With r2SCAN, we obtain for LiBiSe2 in R-3m an energy above the hull (EAH) of 0.0 meV per atom, a cohesive energy per atom of 3.05 eV per atom, a calculated density of 6.38 g/cm^3 and a DFT+SOC formation energy of -0.744 eV per atom. Calculations on Ni8PdS8 in #225 with r2SCAN yield a formation enthalpy of -0.4 eV per atom. With r2SCAN, we obtain for La2RuIr3 in P63/mmc an elastic constant C11 of 279 GPa, an elastic constant C12 of 133 GPa, an elastic constant C13 of 127 GPa, an elastic constant C33 of 262 GPa and an elastic constant C44 of 41.1 GPa. Calculations on YZrAu in #11 with r2SCAN yield an Y 4d partial density of states at the Fermi level per eV per Y atom of 0.87, a Zr 4d partial density of states at the Fermi level per eV per Zr atom of 1.02 and an Au 5d partial density of states at the Fermi level per eV per Au atom of 0.062. Calculations on LaNi4B in #191 with r2SCAN yield a shear elastic modulus of 71.1 GPa, an E-modulus of 185 GPa, a Poisson coefficient of 0.30, a calculated density of 8.26 g/cm^3, a bulk modulus (K) of 155 GPa and a universal elastic anisotropy index of 0.05. Calculations on C16H14N8S2 in #14 with r2SCAN+rVV10 yield an energy above the hull (EAH) of 294 meV per atom, a cohesive energy per atom of 4.91 eV per atom and a calculated density of 1.55 g/cm^3. Calculations on Ba5(PO4)3Br in #176 with r2SCAN yield an elastic constant C11 of 96.2 GPa, an elastic constant C12 of 39.3 GPa, an elastic constant C13 of 48.8 GPa, an elastic constant C33 of 124 GPa and an elastic constant C44 of 33.4 GPa. With r2SCAN, we obtain for ScAuAl2 in Cmcm a L* (CIELAB colour) of 78, an a* of -1, a color parameter b* of 1 and a C*ab of 1. With r2SCAN+U shifted to the HSE06 gap, we obtain for Ba3ZnU2O9 in #164 a long-wavelength refractive index of 2.05, an ion-clamped dielectric constant of 4.18, an index of refraction n for 589 nm light of 2.09, a Δn(λ → ∞) of 0.015, a birefringence at 589 nm of 0.016 and an Abbe number of 33. Calculations on Li5GaS4 in P21/m with r2SCAN yield an electric field gradient (EFG) Vzz at gallium nuclei of -0.96 ×10²¹ V/m², an asymmetry parameter η of the Ga EFG tensor of 0.37, a modulus of the gallium nuclear quadrupole coupling e²Qq/h of 3.95 MHz and a highest-frequency Ga NQR line of 2.02 MHz. Calculations on Fe2Pt in #12 with r2SCAN yield a Fe 3d orbital occupancy per atom of 6.6, a Fe 3d-band center vs. EF (occupied states) of -3.05 eV, a Pt 5d orbital occupancy per atom of 9.1 and a Pt 5d-band center vs. EF (occupied states) of -3.89 eV. With r2SCAN+U, we obtain for Ba2FeCmO6 in Fm-3m a formation enthalpy of -2.7 eV per atom. Calculations on RuPdZnSn in Pmmm with r2SCAN yield an imaginary part of the interband dielectric function at 3 eV of 13 and an imaginary part of the interband dielectric function at 5 eV of 8.5. With r2SCAN+rVV10, we obtain for NdAuSb2 in #129 a L* (CIELAB colour) of 79, an a* of -1, a color parameter b* of -1 and a C*ab of 1. With r2SCAN, we obtain for La3MgIr2 in #72 a real part of the relative permittivity at 633 nm of -3.0 and an imaginary part of the dielectric constant at a wavelength of 633 nm of 11. With r2SCAN, we obtain for Al2SeO6 in #58 a bulk modulus B0 of 178 GPa. With r2SCAN+rVV10 shifted to the HSE06 gap, we obtain for YAlSe3 in #8 a theoretical optical absorption onset relative to Eg of 0.39 eV, an E_onset (direct absorption, α = 10/μm) of 3.56 eV, an optical absorption coefficient for vertical transitions at a wavelength of 589 nm of 0.00 per μm and a limiting efficiency of a 0.5-micrometre-thick solar cell based on the direct absorption spectrum of 11.6 %. With GW (G0W0 from r2SCAN), we obtain for GaAl3Sb4 in #215 a theoretical smallest direct gap of 1.52 eV, a spectral weight of the quasiparticle peak at the VBM of 0.78, a Z_CBM of 0.78, a theoretical band gap in the presence of spin-orbit coupling of 1.08 eV and a theoretical lowest direct bandgap including spin-orbit interaction of 1.31 eV. Calculations on Rh6In5Al in #65 with r2SCAN yield an Al 3p orbital occupancy per atom of 2.0 and an Al 3p-band center vs. EF (occupied states) of -4.30 eV. Calculations on CaLaAgFeO6 in #1 with r2SCAN+U yield an electron band mass of 1.60 mₑ. Calculations on SnSi7N10 in Pc with r2SCAN with spin–orbit coupling yield a spin-splitting energy ΔE (VB) of 0.00 meV, a spin-splitting energy ΔE (CB) of 8 meV and a CB spin-splitting coefficient α of 0.22 eV Å. Calculations on Fe4Pd3Pt in Pmma with r2SCAN yield a formation enthalpy of -0.2 eV per atom. With r2SCAN+rVV10, we obtain for C6H4Ag2N2O5 in P21/c a theoretical E_gap of 1.6 eV. Calculations on Mg14AlCrO16 in #47 with HSE06 yield a maximum absolute site-projected moment within Cr spheres of 3.56 Bohr magnetons.